First-principles data

* oxygen vacancy in low-density amorphous InGaZnO4 (5.53 g/cm³), sample #4 (168 atoms), Fermi level at the CBM, relative to ½O2: r2SCAN (remark: a learned potential made the glass; not checked against measurements; corrected for the glass's own relaxation) E_form,min + E_mig (long-range), charge +2 3.66 eV